First-principles data

Crystal, Theory, Remark, Result
P42/mnm TaO2(100)/Cmc21 Si2N2O(010) junction, r²SCAN+rVV10, this method failed a lab check: work of separation, work of separation 3.04 J/m²
Fm-3m Rh2P(100)/Fm-3m Co(100) junction, r²SCAN+rVV10, -, work of separation 4.69 J/m²; shortest distance across 2.48 Å; contact potential 0.199 eV